First-principles data

Sn3Ge5S4Se4, two-dimensional structure, +2% equibiaxial in-plane strain; DFT-PBEsol; calculated smallest direct gap: 0.946 eV
Tl2V4O9 [C2/m]; DFT-r2SCAN; net magnetic moment: 0.3 μB/atom
LiFe6Ga4 [R-3m], (0001)-plane biaxial strain: -3%; PW91; density of states within about 0.4 eV of the Fermi level: 0.561 states/eV per atom; spin polarisation near the Fermi level: -24.23 %; largest spin moment on one atom: 1.931 μB
CsFeAlF6 [Imma]; PBE+U; volume: 15 Å³/atom